First-principles data

| Crystal | Space group | Method | Remark | Result |
|---|---|---|---|---|
| SrRhF6 | R-3 | SevenNet-l3i5 (machine-learned potential) | - | formation energy -2.5 eV/atom |
| Mg2VTaN4 | P2/m | SevenNet-0 (machine-learned potential) | without LO-TO splitting | highest-frequency Γ mode without LO–TO splitting 518 cm-1 |
| BaGeSi | P-6m2 | SCAN | - | formation energy -0.4 eV/atom |
| FeRhCoSi | F-43m | HSE06 | - | theoretical E_gap 0.0 eV |